Simulation summary

Task: estimate the r²SCAN result for Rh$_3$Ga$_2$Al$_2$ [No. 166].
Answer: density of states N(E) averaged over approximately E$_F$ ± 0.4 eV 0.394 states/eV per atom

Q: What does HSE06 give for Ag$_3$BiSe$_4$ [No. 215]?
A: The density of states N(E) averaged over approximately E$_F$ ± 0.4 eV is 0.376 states/eV per atom.

Q: What does TM give for Au$_2$InSb [No. 6]?
A: The density of states N(E) averaged over approximately E$_F$ ± 0.4 eV is 0.403 states/eV per atom.

Task: estimate the PBEsol result for C substituting for H (9-fold site) in PuH3 [P63/mmc] (16.7% C) (remark: not the ground state).
Answer: density of states N(E) averaged over approximately E$_F$ ± 0.4 eV 1.175 states/eV per atom, DOS spin polarization near E$_F$ 91.37 %, cell spin magnetic moment 8.917 μB and max. atomic spin moment m$_s$ 3.644 μB

Task: estimate the PBEsol result for a neutral Sb vacancy in CuSnSb2 [I-42d] (32-atom cell).
Answer: density of states N(E) averaged over approximately E$_F$ ± 0.4 eV 0.516 states/eV per atom

Task: estimate the optB88-vdW result for Mo$_8$CP$_3$ [No. 89].
Answer: density of states N(E) averaged over approximately E$_F$ ± 0.4 eV 0.722 states/eV per atom

Task: estimate the BEEF-vdW result for SnGe$_{13}$ [No. 44].
Answer: density of states N(E) averaged over approximately E$_F$ ± 0.4 eV 0.041 states/eV per atom

Task: estimate the r2SCAN+SOC result for the $\mathrm{In_{Si}}$ (q = 0) defect (site 2 of 3) in La$_2$Pd$_3$InSi$_4$ [No. 115] (supercell of 30 atoms).
Answer: density of states N(E) averaged over approximately E$_F$ ± 0.4 eV 0.333 states/eV per atom

Q: What does PBEsol give for the $\mathrm{V_{Ge}}$ (q = 0) defect (site 8 of 8) in ordered Sn$_{0.1875}$Si$_{0.3125}$Ge$_{0.5}$ [No. 160] (supercell of 48 atoms) (remark: doubtful: it relaxed to a cell whose proportions differ from the given one's by over 8%)?
A: The density of states N(E) averaged over approximately E$_F$ ± 0.4 eV is 0.155 states/eV per atom.

Q: What does TM give for a vanadium substitutional on zirconium in AlB2-type zirconium boride (1-in-8 replacement)?
A: The density of states N(E) averaged over approximately E$_F$ ± 0.4 eV is 0.178 states/eV per atom.

Q: What does v2-sregTM give for the $\mathrm{V_{W}}$ (q = 0) defect (site 2 of 3) in ordered W$_{1.5}$Mo$_{0.5}$SiC$_3$ [No. 156] (supercell of 48 atoms)?
A: The density of states N(E) averaged over approximately E$_F$ ± 0.4 eV is 0.411 states/eV per atom.

Task: estimate the MS-B86bl result for MnFeCo$_2$ [No. 119].
Answer: density of states N(E) averaged over approximately E$_F$ ± 0.4 eV 0.870 states/eV per atom, DOS spin polarization near E$_F$ -21.75 % and max. atomic spin moment m$_s$ 2.103 μB